Calculated properties

otherwise H-covered Si(001)-(2×1) with SB steps (rebonded), reaction SiH3CH3(g) → SiH3* + CH3* (dissociative adsorption) at two neighbouring rebonded atoms at a step's foot (bare Si and bare Si), surface cell area 4.73 nm² / transition-state theory on r²SCAN+rVV10 (remark: this method missed its lab check on barriers) / common logarithm of the barrier-crossing frequency per free site, in s⁻¹, from the gas at 1 Torr and 400 °C -4.0 / common logarithm of the barrier-crossing frequency per free site, in s⁻¹, from the gas at 1 Torr and 600 °C -2.7 / common logarithm of the barrier-crossing frequency per free site, in s⁻¹, from the gas at 1 Torr and 800 °C -1.8 / common logarithm of the barrier-crossing frequency per free site, in s⁻¹, from the gas at 1 Torr and 1000 °C -1.2 / log k (base 10, s⁻¹) referenced to the adsorbed state, T = 400 °C 3.6 / log k (base 10, s⁻¹) referenced to the adsorbed state, T = 600 °C 5.2
a-SiO2 (4.1 OH/nm²), etch step (*O)3SiF + CH2F2(g) → (*O)2SiF2 + *OCH2F (CH2F2 breaking the Si-O back bond), Si site with initial bond lengths Si-F 1.58 Å and Si-O 1.60, 1.61, 1.63 Å, breaking the 1.63 Å bond, 1.45 nm² cell / transition-state theory on RPBE//r²SCAN+rVV10 (remark: r2SCAN+rVV10 missed its lab check on barriers; a lower path may exist; one patch of a glass that a learned potential made; one site of one small amorphous model; the reference surface relaxed to a lower form; the surface is metastable, as it has a lower form) / log10 of the elementary-step rate per free surface site in s⁻¹ from the gas at p = 1 Torr and T = 25 °C -46.9 / log10 of the elementary-step rate per free surface site in s⁻¹ from the gas at p = 1 Torr and T = 250 °C -25.9 / log10 of the elementary-step rate per free surface site in s⁻¹ from the gas at p = 1 Torr and T = 600 °C -14.5
clean Si(001)-2×1 having a lone germanium atom in the subsurface position just under the site, reaction AsH3(g) → AsH2* + H* (dissociative adsorption) at the two atoms of one dimer (bare Si and bare Si), surface cell area 2.36 nm² / transition-state theory on RPBE//r²SCAN+rVV10 (remark: r2SCAN+rVV10 missed its lab check on barriers) / common logarithm of the barrier-crossing frequency per free site, in s⁻¹, from the gas at 1 Torr and 400 °C 1.3 / common logarithm of the barrier-crossing frequency per free site, in s⁻¹, from the gas at 1 Torr and 600 °C 1.6 / common logarithm of the barrier-crossing frequency per free site, in s⁻¹, from the gas at 1 Torr and 800 °C 1.8 / common logarithm of the barrier-crossing frequency per free site, in s⁻¹, from the gas at 1 Torr and 1000 °C 2.0 / log k (base 10, s⁻¹) referenced to the adsorbed state, T = 400 °C 9.1 / log k (base 10, s⁻¹) referenced to the adsorbed state, T = 600 °C 9.9